HSE gives a neutral Ir vacancy (site 1 of 2) in CrIr2Rh (I-4m2) (32-atom cell) (remark: doubtful) a total spin magnetic moment of the cell of 20.86 μ_B.

GGA-PBEsol predicts that Sc4Ge3 (I-43d) has a DOS within ~0.4 eV of EF of 0.519 states/eV per atom, a VRH shear modulus G of 54.86 GPa, an E_VRH of 136.4 GPa, a single-crystal elastic constant C11 of 187.9 GPa, a single-crystal elastic constant C12 of 38.97 GPa and a single-crystal elastic constant C44 of 44.64 GPa.

DFT-LDA gives the Ga_Si defect (site 3 of 3) in SiGe (Pmma) (1 in 24) a calculated largest Eg near the Fermi energy of 0.334 eV and a calculated energy gap between occupied and unoccupied states of 0.000 eV. Experiment gives Si0.5Ge0.5 (alloy, amorphous) an optical gap of 1.45 eV (film, hydrogenated a-Si,Ge:H, about 50 at.% Ge, glow discharge, Tauc plot).

HSE predicts that rock-salt InAs (Fm-3m) has a DOS within ~0.4 eV of EF of 0.437 states/eV per atom.

r²SCAN gives the Ir_Mg^{0} defect (next to 2 Ir and 7 Mg) in IrMg6 (Cmcm) (42-atom cell) an average outward displacement of the defect's nearest neighbors of -0.114 Å and a maximum host-atom displacement Δr_max of 0.330 Å.

r²SCAN predicts that NaH3ZnO3 (P42bc) has a mean atomic volume of 9.5 Å3/atom.

PET-OMat-S (machine-learned potential) gives Sn4CdTe5 (I4/mmm) a ΔEf of -0.29 eV per atom.

HSE06+D3(BJ) predicts that the V_Ga^{0} defect (site 1 of 6) in Ga3InTeSe3 (P1) (32-atom cell) has a calculated energy gap between occupied and unoccupied states of 0.000 eV.

HISS gives a (100) film of CaBi2F8 (about 8 Å thick (on the ordered crystal's own axes), with Cl for the outermost F) a calculated band gap Eg of 2.22 eV.

r2SCAN+SOC predicts that AgRbI2 (I-4m2) (remark: doubtful: it includes the strain energy of another functional's geometry) has a ΔEf of -1.12 eV per atom.

HISS predicts that the MoTi4N4 (100) surface (I4/m) (9.9 Å film) has a work function of 2.77 eV.

SOGGA gives the (001) surface of alpha-GaBr2 (Pnna) (10.0 Å film) a CBM depth below vacuum of 3.41 eV.

r²SCAN predicts that betaII-MnLi2SiO4 has a maximum atom-resolved spin moment of 4.226 μ_B.

r2SCAN+D3(BJ)-ATM predicts that the P_Sb defect in KB2SbO6 (R-3) (1 in 4) has a ΔE_sub of -0.50 eV.

r²SCAN predicts that the Rh5FeMg4 (101) surface (P4/mmm) (6.0 Å film) has a nearest-neighbor distance averaged over all atoms of 2.585 Å, an extent of the slab's atomic coordinates along the surface normal of 5.761 Å and a closest atom–atom distance of 2.463 Å.

rSCAN predicts that Cs2AgCoI4Cl2 (C2/m) (remark: doubtful: it includes the strain energy of another functional's geometry) has a ΔEf of -1.09 eV per atom.